We ran MACE-MPA-0 (machine-learned potential) on Ga4AlIn3As8 (space group No. 160) and found that its lowest optical-branch frequency at the BZ center (negative for an imaginary mode) is 41.38 cm-1. We ran SevenNet-0 (machine-learned potential) on Ni3ZnO4 (space group Pm-3n) and found that its lowest optical-branch frequency at the BZ center (negative for an imaginary mode) is -369.9 cm-1. When RuAl2 (space group No. 139) is calculated with r2SCAN, the lowest optical-branch frequency at the BZ center (negative for an imaginary mode) is 258.1 cm-1. We ran PBE on Mg3SnO4 (space group No. 221) and found that its lowest optical-branch frequency at the BZ center (negative for an imaginary mode) is -196.6 cm-1. When CoPdPt (space group No. 156) is calculated with EAM (force field), the lowest optical-branch frequency at the BZ center (negative for an imaginary mode) is 75.40 cm-1. When LaCu2InO4 (space group No. 12) (under biaxial strain of +2% in the (001) plane, other dimensions fixed) is calculated with PBE, the lowest optical-branch frequency at the BZ center (negative for an imaginary mode) is 71.75 cm-1. When TiTaCu2 (space group No. 225) is calculated with EAM (force field), the lowest optical-branch frequency at the BZ center (negative for an imaginary mode) is 171.3 cm-1. We ran MACE-MPA-0+D3(BJ) (machine-learned potential) on LuTaO4 (space group No. 115) and found that its lowest optical-branch frequency at the BZ center (negative for an imaginary mode) is -91.99 cm-1. We ran r2SCAN on SrCuN (space group No. 194) and found that its lowest optical-branch frequency at the BZ center (negative for an imaginary mode) is 101.4 cm-1. We ran MACE-MPA-0 (machine-learned potential) on In2GaAlS6 (space group No. 146) and found that its lowest optical-branch frequency at the BZ center (negative for an imaginary mode) is 66.30 cm-1. When a 2D sheet of GeSe (ε_biax = -2% in plane) is calculated with PBEsol, the lowest optical-branch frequency at the BZ center (negative for an imaginary mode) is 69.77 cm-1. When Fe2PtPd (space group No. 139) is calculated with PET-OMat-S (machine-learned potential), the lowest optical-branch frequency at the BZ center (negative for an imaginary mode) is 126.0 cm-1. When VSnS4 (space group No. 156) is calculated with MACE-MPA-0+D3(BJ) (machine-learned potential), the lowest optical-branch frequency at the BZ center (negative for an imaginary mode) is 11.88 cm-1. When CaCdO2 (space group No. 123) ((001) in-plane biaxial strain of +1.2%) is calculated with PBE, the lowest optical-branch frequency at the BZ center (negative for an imaginary mode) is 123.9 cm-1. When a 2D sheet of InOCl (ε_biax = +1.2% in plane) is calculated with PBE, the lowest optical-branch frequency at the BZ center (negative for an imaginary mode) is 67.65 cm-1. We ran PBE on RhAuPb4 (space group No. 97) and found that its lowest optical-branch frequency at the BZ center (negative for an imaginary mode) is 39.05 cm-1. When hcp Hf (space group No. 194) (under biaxial strain of +1.5% in the (10-10) plane, other dimensions fixed) is calculated with PBEsol, the lowest optical-branch frequency at the BZ center (negative for an imaginary mode) is 77.56 cm-1. When ferroelectric LiNbO3 (space group No. 161) (pressure: 6 GPa) is calculated with SevenNet-0+D3(BJ) (machine-learned potential), the lowest optical-branch frequency at the BZ center (negative for an imaginary mode) is 142.3 cm-1. We ran MACE-MPA-0 (machine-learned potential) on CuPt-ordered Ga2PAs (under biaxial strain of +2% in the (0001) plane, other dimensions fixed) and found that its lowest optical-branch frequency at the BZ center (negative for an imaginary mode) is 73.77 cm-1. We ran PBE on cubic perovskite CsCdF3 (space group Pm-3m) and found that its lowest optical-branch frequency at the BZ center (negative for an imaginary mode) is 73.44 cm-1, its average high-frequency dielectric constant is 2.611, its long-wavelength refractive index n_∞ averaged over polarisation directions is 1.616 and its birefringence Δn (n_e − n_o) is 0.000. When Ba2ZnN2 (space group I4/mmm) (-1% biaxial strain in the (100) plane) is calculated with PBEsol, the lowest optical-branch frequency at the BZ center (negative for an imaginary mode) is 70.91 cm-1. When a 2D sheet of HfZrS4 (uniaxial strain of +2.4% parallel to the shortest primitive vector, no Poisson relaxation) is calculated with MACE-MPA-0 (machine-learned potential), the lowest optical-branch frequency at the BZ center (negative for an imaginary mode) is 49.78 cm-1. When ZrMoWTiO8 (space group Pm) is calculated with PET-OMat-S (machine-learned potential) (remark: doubtful: it relaxed to a cell whose proportions differ from the given one's by over 8%), the lowest optical-branch frequency at the BZ center (negative for an imaginary mode) is -80.30 cm-1. When anatase-type SnO2 (space group No. 141) (-3% [110] uniaxial strain, lateral dimensions fixed) is calculated with PBEsol, the lowest optical-branch frequency at the BZ center (negative for an imaginary mode) is 141.8 cm-1, the average high-frequency dielectric constant is 4.043 and the long-wavelength refractive index n_∞ averaged over polarisation directions is 2.011. Experiment gives unstrained SnO2 (P42/mnm) an electronic permittivity of 4.1 (approximate value) and a refractive index of 1.997 (at 589 nm). We ran PBEsol on TiSiC2 (space group R3m) (on the lattice of ZrSiC2) and found that its lowest optical-branch frequency at the BZ center (negative for an imaginary mode) is 175.9 cm-1. We ran PET-OMat-S (machine-learned potential) on L12 PdAu3 and found that its lowest optical-branch frequency at the BZ center (negative for an imaginary mode) is 85.99 cm-1. When ScIn2GaN4 (space group No. 156) (pressure: 2.5 GPa) is calculated with PBE, the lowest optical-branch frequency at the BZ center (negative for an imaginary mode) is 63.48 cm-1. We ran LDA on wurtzite ZnSe (space group P63mc) and found that its lowest optical-branch frequency at the BZ center (negative for an imaginary mode) is 47.68 cm-1. When NiCuAl2 (space group No. 123) (+1% [001] uniaxial strain) is calculated with PET-OMat-S (machine-learned potential), the lowest optical-branch frequency at the BZ center (negative for an imaginary mode) is 143.9 cm-1. When IrCuAl4 (space group No. 97) is calculated with PET-OMat-S (machine-learned potential), the lowest optical-branch frequency at the BZ center (negative for an imaginary mode) is 114.3 cm-1. When elpasolite Cs2LiLuCl6 is calculated with r2SCAN, the lowest optical-branch frequency at the BZ center (negative for an imaginary mode) is 53.94 cm-1. When Pd2GeSi (space group No. 6) is calculated with PET-OMat-S (machine-learned potential), the lowest optical-branch frequency at the BZ center (negative for an imaginary mode) is 69.98 cm-1.